At the DFT (PBEsol) level, the point defect Mg_{Sr} in infinite-layer CuO₂Sr (#123) (sublattice concentration 1/8) shows a density of states within about 0.4 eV of the Fermi level of 0.216 states/eV per atom.
At the r2SCAN meta-GGA level, the point defect Ni_{Zn} in CaZn (#166) (sublattice concentration 1/14) shows a density of states within about 0.4 eV of the Fermi level of 0.713 states/eV per atom.
According to vdW-DF-cx, Ti substituting for W in D019 WCo3 (P63/mmc) (1 in 6) has a density of states within about 0.4 eV of the Fermi level of 0.923 states/eV per atom, a spin polarisation near the Fermi level of -1.44 %, a net spin moment of the cell of 1.183 μB and a largest spin moment on one atom of 0.080 μB.
According to HSE06 hybrid DFT, Co₈NiPt₂ (#8) has a density of states within about 0.4 eV of the Fermi level of 0.310 states/eV per atom and a spin polarisation near the Fermi level of -32.01 %.
According to DFT (PBEsol), the neutral point defect V_{Pt} (site 1 of 3) in Ba₂Ga₃Pt₄Sn (#115) (30-atom supercell) has a density of states within about 0.4 eV of the Fermi level of 0.502 states/eV per atom.
According to HSE12s, Ni₆V₇ (#166) has a density of states within about 0.4 eV of the Fermi level of 0.803 states/eV per atom.
At the HISS level, the point defect Au_{Co} in cobalt distannide (CoSn₂) (#140) (sublattice concentration 1/8) shows a density of states within about 0.4 eV of the Fermi level of 0.335 states/eV per atom.
According to r2SCAN meta-GGA, AgAlCaY (#216) has a density of states within about 0.4 eV of the Fermi level of 0.518 states/eV per atom.
According to BEEF-vdW, 6R-tantalum diselenide has a density of states within about 0.4 eV of the Fermi level of 0.554 states/eV per atom.
According to MS-B86bl, a neutral O interstitial in Y2Pt8P (Cm) (33-atom cell) has a density of states within about 0.4 eV of the Fermi level of 0.433 states/eV per atom.
At the GFN1-xTB (tight binding) level, the point defect S_{Se} (site 2 of 4) in Mo₃NbSe₈ (#187) (sublattice concentration 1/24) (remark: doubtful: it relaxed to a cell whose proportions differ from the given one's by over 8%) shows a density of states within about 0.4 eV of the Fermi level of 0.283 states/eV per atom.
According to HSE06 hybrid DFT, the neutral point defect Zr_{Ti} in MgTiZr₂ (#123) (36-atom supercell) has a density of states within about 0.4 eV of the Fermi level of 0.656 states/eV per atom.
At the DFT (PBEsol) level, the neutral point defect V_{Fe} in Cr₂FeNRh (#123) (30-atom supercell) (remark: doubtful) shows a density of states within about 0.4 eV of the Fermi level of 1.079 states/eV per atom, a spin polarisation near the Fermi level of -3.07 %, a net spin moment of the cell of 2.134 μB and a largest spin moment on one atom of 1.471 μB.
According to DFT-LDA, lead dioxide (PbO₂) (#62) has a density of states within about 0.4 eV of the Fermi level of 0.524 states/eV per atom.
At the r2SCAN meta-GGA level, AlCTi₂ MAX phase shows a density of states within about 0.4 eV of the Fermi level of 0.341 states/eV per atom.
According to SCAN, Cr₄W (#87) has a density of states within about 0.4 eV of the Fermi level of 0.659 states/eV per atom.
According to GAM, the point defect Ti_{Sc} in SbScSr (#139) (sublattice concentration 1/10) has a density of states within about 0.4 eV of the Fermi level of 1.152 states/eV per atom, a net spin moment of the cell of 0.011 μB and a largest spin moment on one atom of 0.003 μB.
At the DFT (PBEsol) level, Cr₂Si₂Yb (#139) (remark: doubtful) shows a density of states within about 0.4 eV of the Fermi level of 2.279 states/eV per atom.
According to HSE06 hybrid DFT, a neutral Sn vacancy (4-fold site) in Sn2In3AuS8 (R3m) (28-atom cell) has a density of states within about 0.4 eV of the Fermi level of 0.168 states/eV per atom.
According to TASK, the point defect Si_{N} (site 3 of 3) in Ga₈N₃P₃Sb₂ (#1) (sublattice concentration 1/6) has a density of states within about 0.4 eV of the Fermi level of 0.074 states/eV per atom.
At the optB88-vdW level, Nb₅Se₄ (#87) (remark: doubtful: the average over energy may be far from the value at the Fermi level itself, and can even change the other way) shows a density of states within about 0.4 eV of the Fermi level of 0.575 states/eV per atom.
At the BLYP level, the point defect Pt_{Rh} (site 1 of 3) in B₄Ir₃Rh₃Sc₂ (#10) (sublattice concentration 1/6) shows a density of states within about 0.4 eV of the Fermi level of 0.415 states/eV per atom.
At the DFT-LDA level, CoCuInSb (#31) shows a density of states within about 0.4 eV of the Fermi level of 0.541 states/eV per atom.
According to r2SCAN meta-GGA, Ca₃Cu₈Ga₃ (#2) has a density of states within about 0.4 eV of the Fermi level of 0.391 states/eV per atom.
According to r2SCAN meta-GGA, the point defect Ba_{Sr} in BiP₂Sr₄ (#122) (sublattice concentration 1/16) has a density of states within about 0.4 eV of the Fermi level of 0.756 states/eV per atom.
According to r2SCAN+rVV10, the neutral point defect V_{Fe} in FePtTa₄ (#124) (24-atom supercell) has a density of states within about 0.4 eV of the Fermi level of 0.923 states/eV per atom.
According to DFT (PBEsol), the neutral point defect V_{Si} (next to 1 Ge, 4 Si, 3 Ta and 2 Ti) in ordered TiTaGe₁.₅Si₂.₅ (#5) (24-atom supercell) has a density of states within about 0.4 eV of the Fermi level of 0.412 states/eV per atom.
According to HSE06 hybrid DFT, Y8Ge3PS4 (R-3m) has a density of states within about 0.4 eV of the Fermi level of 0.156 states/eV per atom.
According to r2SCAN meta-GGA, the neutral point defect V_{C} (next to 3 Ge and 1 Si) in ordered Ge₀.₅Si₃.₅C (#160) (30-atom supercell) has a density of states within about 0.4 eV of the Fermi level of 0.141 states/eV per atom.
According to HSE06 hybrid DFT, AsBiSb₂Sc₄ (#10) has a density of states within about 0.4 eV of the Fermi level of 0.122 states/eV per atom.
According to HSE12, Zn substituting for Ti in L12 TiPt3 (Pm-3m) (1 in 8) (remark: doubtful) has a density of states within about 0.4 eV of the Fermi level of 0.210 states/eV per atom.
According to r2SCAN meta-GGA, a neutral Ni interstitial in SrIrNiZn (R3m) (32-atom cell) has a density of states within about 0.4 eV of the Fermi level of 0.641 states/eV per atom.